First-principles data

[r2SCAN] monoclinic DyMoO4Cl in C2/m: VB1–VB2 splitting = 0.24 eV